Calculated properties

## As2SSe2 (C2/m), under 0.5 GPa pressure
rev-vdW-DF2 results
CBM effective mass: 0.13 m_0

## Al2SSe2 (Cc), ε_[001] = -1%, uniaxial
r2SCAN meta-GGA results
CBM effective mass: 0.27 m_0

## MgZn3S3Te (P3m1), +6.75% shear strain between [0001] and [1-100]
DFT (PBEsol) results
CBM effective mass: 0.16 m_0

## LuTaSe4 (P2/c), shear strain of +1.8% between the [001] and [010] directions
HSE06 hybrid DFT results
CBM effective mass: 1.13 m_0

## PbZn4S3Se2 (Imm2)
r²SCAN+rVV10 results
remark: doubtful
CBM effective mass: 0.74 m_0

## Pb2Zn5S7 (R3m)
r²SCAN+rVV10 results
CBM effective mass: 1.04 m_0

## Pb3O4 (P42/mbc)
optB88-vdW results
CBM effective mass: 0.35 m_0

## C5FeO5 (C2/c), -2% biaxial strain in the (001) plane
r²SCAN+D3(BJ) results
CBM effective mass: 4.00 m_0

## CTe2 (Pbcn)
BEEF-vdW results
CBM effective mass: 1.10 m_0

## C4H4Cl2HgN2O (P21/c)
SCAN+rVV10 results
remark: doubtful: the result may have an error that comes from the set-up or the analysis
CBM effective mass: 2.71 m_0

## Ga4Al4TeSe7 (P3m1), +1.5% biaxial strain in (0001), no Poisson relaxation
r²SCAN+D3(BJ) results
CBM effective mass: 0.56 m_0

## MnTiF6 (Fm-3m), -1.5% biaxial strain in (111), no Poisson relaxation
DFT (PBEsol) results
remark: doubtful
CBM effective mass: 2.37 m_0

## C4H9NO4Se (Pc), under 3 GPa pressure
rVV10 results
remark: doubtful: the cell isn't fully relaxed
CBM effective mass: 2.02 m_0

## CdSc4Sb4Se (R3m)
r2SCAN meta-GGA results
remark: doubtful
CBM effective mass: 0.42 m_0

## C30H18 (C2/c)
AK13 results
CBM effective mass: 2.11 m_0

## Tl3SeO4F (I4/mcm), ε_[001] = -1.2%, uniaxial
r2SCAN meta-GGA results
CBM effective mass: 0.76 m_0